Calculated properties

| crystal | symmetry | system | theory | remark | result |
|---|---|---|---|---|---|
| indium gallium aluminum nitride (InGa3Al2N6) | P31m | (10-10)-oriented surface, 4.8 Å film | HSE06 hybrid DFT | - | computed smallest valence-to-conduction band gap at the same k-point 2.542 eV |
| ZrSi2O6 | C2/c | point defect In_{Si}, 1 in 8 | HISS | - | computed max. energy gap near E_F 4.437 eV; computed energy gap between occupied and unoccupied states 3.025 eV; total magnetization of the cell 1 μB; highest spin moment of any atom 0.750 μB |
| calcium hafnium zirconium nitride (Ca3HfZr2N6) | C2/m | - | HSE06 hybrid DFT | - | separation of the closest pair of atoms 2.236 Å |
| calcium niobium oxide (CaNb3O6) | Immm | point defect Se_{O} (site 3 of 3), 1 in 24 | HSE06 hybrid DFT | doubtful: the cell isn't fully relaxed | substitution energy 4.9 eV |
| Fe4Pt4Ni5 | I4/m | - | SOGGA | - | average DOS within approximately ±0.4 eV of the Fermi level 0.910 states/eV per atom; spin polarization near the Fermi level -52.44 %; highest spin moment of any atom 2.962 μB |
| iridium nickel oxide (IrNiO4) | - | (010)-cut slab, about 12 Å thick ({110} on the underlying tetragonal axes), with N for the outermost O | r2SCAN meta-GGA | - | average DOS within approximately ±0.2 eV of the Fermi level 0.452 states/eV per atom; spin polarization near the Fermi level 18.65 %; highest spin moment of any atom 1.433 μB |
| Au3Ag2In4 | P3m1 | - | rMS-RPBEl | - | average DOS within approximately ±0.4 eV of the Fermi level 0.352 states/eV per atom |
| ordered Ga0.6Al0.4P | Imm2 | (100)-oriented surface, 7.7 Å film | MACE-MPA-0 (machine-learned potential) | - | specific surface energy 0.8 J/m2 |
| HfZrC | P3m1 | - | DFT-LDA | - | average DOS within approximately ±0.2 eV of the Fermi level 0.697 states/eV per atom; Fermi velocity averaged over the Fermi surface 2.972 10⁵ m/s |
| lead cadmium zinc selenide (PbCdZn2Se4) | I-4 | (100)-oriented surface, 15.3 Å film | vdW-DF2 | - | VBM depth below vacuum 5.5 eV |
| Y-Co-Zn compound Y2CoZn | P4/mmm | (110)-oriented surface, 9.6 Å film | DFT (PBEsol) | - | mean nearest-neighbor separation 2.734 Å; extent of the slab's atomic coordinates along the surface normal 7.269 Å; separation of the closest pair of atoms 2.593 Å |
| RhPoBr | - | point defect Vac_{Po}× in a sheet, 36-atom cell | LAK | doubtful | electron affinity χ 3.9 eV |